Calculated properties

HSE gives Bi₃SbTe₆ (space group P2₁/m, #11) a magnetic moment of 0.00 μB/atom.
r²SCAN predicts that BaPt2Al (space group Pnma) has a spin polarisation of the current, negative for the minority spin of 0.00 %, a lowest plasma frequency of any direction of 3.13 eV, a highest plasma frequency of any direction of 4.83 eV, a resistivity times mean free path of 21.0 10⁻¹⁶ Ω m², a resistivity times mean free path, along the best axis of 13.0 10⁻¹⁶ Ω m² and a resistivity times mean free path, along the worst axis of 30.6 10⁻¹⁶ Ω m².
HSE gives Ti₃MoN₄ (space group Pm3̄m, #221) a magnetic moment of 0.14 μB/atom.
r²SCAN gives the (310) surface plane of Hf₃C₂O (space group C2/m, #12) a surface energy of 1.81 J/m2.
r2SCAN+rVV10 predicts that the (102) surface plane of Cd₄Se₃S (space group I4̄2m, #121) has a surface energy of 0.50 J/m2.
r²SCAN gives Li₃Pd₄ (space group I4/mmm, #139) (spin-orbit: if heavy) a phonon-limited resistivity at 300 K along the best direction of 4.22 μΩ cm, a ratio of the highest to the lowest resistivity by direction of 2.60, a phonon-limited resistivity at 77 K by Ziman's formula in r2SCAN, with any correction for spin-orbit coupling of 0.99 μΩ cm, a rise of the phonon-limited resistivity with temperature at 300 K in r2SCAN, with any correction for spin-orbit coupling of 0.360 % per K, a Drude lifetime of the electrons at 300 K in r2SCAN, with any correction for spin-orbit coupling of 27.4 fs and a plasma energy in r2SCAN, with any correction for spin-orbit coupling of 5.81 eV.
r²SCAN gives ZrPt (space group Cmcm) a shear modulus of 59 GPa and a Young's modulus of 159 GPa.
TASK predicts that CsNb(PO4)2 (space group C2/m) has a calculated excess of the least direct gap over the band gap in TASK of 0.08 eV.